Calculated properties

At the linear response in r2SCAN level, Ca3BC17 in Amm2 (spin-orbit: if heavy) shows a λ_e-ph of 0.96. According to linear response in r2SCAN, HfTi2TaN4 in P-6m2 has a λ_e-ph of 0.67. According to linear response in r2SCAN, β-Nb2C in P-31m has a λ_e-ph of 0.33. According to linear response in r2SCAN, SrPt2B2C in I4/mmm has a λ_e-ph of 0.24. According to linear response in r2SCAN, LiInGa2 in P4/mmm (spin-orbit: if heavy) has a λ_e-ph of 0.89. At the linear response in r2SCAN level, Ti2Mo2C3 in R-3m shows a λ_e-ph of 0.64. At the linear response in r2SCAN level, Sc2Pt3Si2 in Pbam shows a λ_e-ph of 0.15. According to linear response in r2SCAN, ScTi4N5 in Immm has a λ_e-ph of 0.68.